DFT-r2SCAN run on gamma-TiCu(101) surface in P4/nmm, outermost layer a half layer of Ti, subsurface Ti finished: work function = 3.53 eV